Simulation summary

| crystal | symmetry | case | functional | remark | magnetic moment per atom [μB/atom] |
|---|---|---|---|---|---|
| CrFeHgZn | P4mm | at 6 GPa | DFT (PBE) | not the ground state | 1.4 |
| MnFePtNi₉ | #38 | - | WC | - | 1.0 |